[HSE] Ba2CrO3F [P4/nmm, tetragonal]: calculated lowest direct bandgap = 3.97 eV
[r²SCAN] HfIn2Ga [I4/mmm]: bulk modulus B0 = 96 GPa
[r²SCAN] Sc6Ru7Ga16 [Fm-3m]: lightness in the CIE L*a*b* color space = 77, CIELAB a* = -2, CIELAB b* = 14, metric chroma C*ab = 14
[r²SCAN] BaO6H4 [P1, triclinic]: V/N = 10.6 Å^3/atom
[HSE] C15H11NO2S [P-1, triclinic]: calculated lowest direct bandgap = 3.47 eV, calculated Eg^SOC = 3.38 eV
[r2SCAN+rVV10] Ga2TeSe2 [Cc, monoclinic]: energy offset between the first and second valence bands = 0.76 eV
[r2SCAN+U+rVV10] MnGa2I6Cl2 [C2/m, monoclinic]: V/N = 36.3 Å^3/atom
[r²SCAN] Ti2VMo3 [Cmmm]: lightness in the CIE L*a*b* color space = 80, CIELAB a* = -1, CIELAB b* = 1, metric chroma C*ab = 2